Compound & Method & Work of separation W_sep [J m-2] & Minimum interfacial distance [Å] & Interfacial dipole energy [eV] \\
\hline
film of rhombohedral BaSiF₆(11-20) on cubic Cs₂SnCl₆(111) & r2SCAN+rVV10 & 0.311 & 2.87 & 0.630 \\
film of orthorhombic ZnGeN₂(010) on trigonal Si₃N₄(10-10) & r2SCAN+rVV10 & 2.63 & 1.78 & -1.82 \\
film of cubic NaCl(110) on trigonal Si₃N₄(10-10) & r2SCAN+rVV10 & 1.31 & 2.09 & -0.532 \\
film of cubic LiBr(100) on β-ZrMo₂O₈(001) & r2SCAN+rVV10 & 0.450 & 1.95 & -0.307 \\